Calculated properties

Task: estimate the DFT-r2SCAN result for a (100)-oriented surface of CsLiCdTe2 (space group I-4m2, no. 119) (9.2-Å-thick slab).
Answer: electron affinity 2.78 eV

Q: What does MGGAC give for an Ag dopant on a Na site in juangodoyite Na2CuC2O6 (1/8 substitution)?
A: The net spin moment of the cell is 4.001 μB and the largest spin moment on one atom is 0.693 μB.

Q: What does MACE-MPA-0 (machine-learned potential) give for Mg3HgSe2Te2 (space group Amm2, no. 38)?
A: The volume is 31.5 Å³ per atom.

Q: What does TM give for In12GaSn3 (space group P4/mmm, no. 123) (remark: doubtful)?
A: The density of states within about 0.4 eV of the Fermi level is 0.516 states/eV per atom.

Task: estimate the HSE06+D3 result for a sheet of Sn3S3Se2Te (space group Cm) (1 layer).
Answer: mean distance to the nearest neighbour 2.639 Å, height between the outermost atoms 3.298 Å, lattice constant a 3.784 Å and lattice constant b 19.58 Å

Q: What does HSE12s give for RhPd2Cu5 (space group I4/mmm, no. 139)?
A: The density of states within about 0.4 eV of the Fermi level is 0.378 states/eV per atom.

Task: estimate the DFT-r2SCAN result for a (110)-oriented film of MgZrAg (thickness: approx. 12 Å, indexing: ordered cell, substitution: Au for outermost Ag).
Answer: work function 3.96 eV

Task: estimate the r²SCAN+rVV10 result for Ca2MgAg4Al3 (space group P-4m2, no. 115).
Answer: density of states within about 0.4 eV of the Fermi level 0.479 states/eV per atom

Q: What does MACE-MPA-0 (machine-learned potential) give for Be4SeO7 (space group R3, no. 146)?
A: The highest zone-centre vibration of the computed cell is 795.8 cm⁻¹.

Q: What does PET-MAD-S 1.6 (machine-learned potential) give for the (110) surface of PdAuAgCu (space group P4mm) (8.1 Å film)?
A: The surface energy is 1.32 J/m².

Task: estimate the r²SCAN+rVV10 result for a Sn dopant on a Si site (site 3 of 3) in Y2Ir3GaSi4 (space group C222, no. 21) (1/12 substitution).
Answer: density of states within about 0.4 eV of the Fermi level 0.426 states/eV per atom

Task: estimate the DFT (LDA) result for N substituting for O (next to 1 Ru and 2 W) in RuWO5 (space group Amm2) (under -0.75% of biaxial strain in the (100) plane (on the ordered crystal's own axes), 10% N).
Answer: density of states within about 0.4 eV of the Fermi level 0.380 states/eV per atom

Q: What does DFT-HSE06 give for the (100) surface of TaW6 (space group I4/mmm) (6.3 Å film)?
A: The computed band gap is 0.00 eV.

Task: estimate the HISS result for a (100)-oriented surface of Ta4Rh5 (space group I4/mmm, no. 139) (16.8-Å-thick slab) (remark: doubtful: it includes the strain energy of another functional's geometry).
Answer: surface energy 2.88 J/m²

Task: estimate the DFT-PBEsol result for a Zn dopant on a Co site in Y5Co2Pt (space group Fmmm, no. 69) (1/8 substitution).
Answer: lattice constant a 9.886 Å, lattice constant b 10.17 Å, lattice constant c 14.15 Å, mean distance from the doped site to its nearest neighbour 2.433 Å and change in volume per atom 0.951 %

Q: What does PBEsol+DMFT give for a Ni dopant on a Co site in SrVCoP2 (space group I-4m2, no. 119) (1/5 substitution)?
A: The largest lasting moment of a d shell in the paramagnet is 0.683 μB and the largest instantaneous moment of a d shell is 1.984 μB.